{"compound": "tetragonal PbSi5C6", "space_group": "P-4m2, #115", "method": "GGA-PBEsol", "remark": "without LO-TO splitting", "highest Γ-point phonon frequency [1/cm]": 877}
{"compound": "triclinic In3ZnPTe2Se2", "space_group": "P1, #1", "method": "BEEF-vdW", "hole effective mass m_h* harmonically averaged over directions [m₀]": 0.183, "alloy formation enthalpy from the P1 parent compounds ZnIn3PTe4 and ZnIn3PSe4 [meV atom⁻¹]": 6.037}
{"compound": "Ta2NbRu3Ni3Cu3", "space_group": "P-1", "method": "SevenNet-0 (machine-learned potential)", "remark": "doubtful: it relaxed to a cell whose proportions differ from the given one's by over 8%", "volume [Å^3/atom]": 13.8}
{"compound": "MgWSe4", "space_group": "C2/c", "method": "TASK", "remark": "doubtful", "hole effective mass m_h* harmonically averaged over directions [m₀]": 0.328}
{"compound": "cubic WLaF6", "space_group": "Fm-3m, #225", "method": "r2SCAN meta-GGA", "remark": "without LO-TO splitting", "highest Γ-point phonon frequency [1/cm]": 552}
{"compound": "trigonal Zn3MgS2Se2", "space_group": "P3m1, #156", "method": "r2SCAN meta-GGA", "lowest Γ-point phonon frequency excluding acoustic modes (imaginary reported as negative) [1/cm]": 45.23, "κ_lat ⊥ c at 300 K [W/m·K]": 14.53}
{"compound": "trigonal Cr6S", "space_group": "P-31m, #162", "method": "GGA-PBEsol", "bulk modulus K [GPa]": 217}
{"compound": "hexagonal WSi2", "space_group": "P6222, #180", "system": "+1.6% uniaxial deformation along [11-20]", "method": "GGA-PBEsol", "strain energy [meV atom⁻¹]": 4.042, "uniaxial stress (+ tensile, − compressive) [GPa]": 5.989}
{"compound": "cubic MnPt", "space_group": "Pm-3m, #221", "system": "in the NiMn lattice", "method": "GGA-PBEsol", "remark": "without LO-TO splitting", "highest Γ-point phonon frequency [1/cm]": 290}
{"compound": "rhombohedral IrRbS2", "space_group": "R3m, #160", "system": "in the CsIrS2 lattice", "method": "DD-r2SCANH", "theoretical electronic band gap [eV]": 2.18}
{"compound": "hexagonal CdKP", "space_group": "P63/mmc, #194", "method": "GGA-PBEsol", "Θ_D (elastic) [K]": 264.9}
{"compound": "monoclinic Bi2ZrSrO8", "space_group": "C2/m, #12", "method": "SevenNet-l3i5 (machine-learned potential)", "bulk modulus K [GPa]": 116}
{"compound": "tetragonal CuIr", "space_group": "I41/amd, #141", "method": "HSE06 hybrid DFT", "remark": "doubtful: it includes the strain energy of another functional's geometry", "formation energy from the elements [eV/atom]": 0.20}
{"compound": "monoclinic Fe2RuOsP8", "space_group": "C2/m, #12", "system": "-1% uniaxial deformation along [001]", "method": "HSE06 hybrid DFT", "unit-cell parameter a [angstrom]": 9.935, "b lattice parameter [angstrom]": 5.616, "lattice constant c [angstrom]": 7.530, "ρ [g/cm3]": 6.751, "⟨d_NN⟩ [angstrom]": 2.240, "minimum first-shell distance around Fe [angstrom]": 2.241}
{"compound": "orthorhombic SnCu2Te3", "space_group": "Imm2, #44", "method": "r2SCAN meta-GGA", "first-shell Cu bond distance (max.) [angstrom]": 2.587}
{"compound": "monoclinic Sc4N2O3", "space_group": "C2/m, #12", "method": "r2SCAN meta-GGA", "theoretical minimum direct energy gap [eV]": 2.405}
{"compound": "Ge5Si", "space_group": "P3m1", "system": "+1.6% uniaxial strain along [0001]", "method": "GFN1-xTB (tight binding)", "strain energy [meV atom⁻¹]": 2.029, "uniaxial stress (+ tensile, − compressive) [GPa]": 1.666}
{"compound": "monoclinic HfO2", "method": "r2SCAN meta-GGA", "remark": "doubtful: two programs disagree under PBEsol", "⟨d_NN⟩ [angstrom]": 2.066, "minimum first-shell distance around O [angstrom]": 2.034}
{"compound": "monoclinic SnAgCa", "space_group": "C2, #5", "method": "MACE-MPA-0 (machine-learned potential)", "maximum phonon frequency at Γ (simulation cell) [1/cm]": 164.2}
{"compound": "GeH4", "space_group": "C2/c", "system": "at 8 GPa", "method": "r2SCAN+rVV10", "lowest Γ-point phonon frequency excluding acoustic modes (imaginary reported as negative) [1/cm]": 71.82}
{"compound": "orthorhombic BiYO2Se", "space_group": "Cmcm, #63", "method": "GGA-PBEsol", "bulk modulus K [GPa]": 85}
{"compound": "monoclinic Ir7NiTa4", "space_group": "C2/m, #12", "system": "biaxial ε_∥ = -1%, (001) plane", "method": "r2SCAN+rVV10+SOC", "volume [Å^3/atom]": 14.7}
{"compound": "monoclinic Zn2CdMgBa2Se6", "space_group": "C2/m, #12", "system": "biaxial ε_∥ = -1.6%, (010) plane", "method": "DFT-LDA", "theoretical minimum direct energy gap [eV]": 1.871}
{"compound": "CuZr2As3", "space_group": "P-4m2", "method": "N12", "volume [Å^3/atom]": 17.5}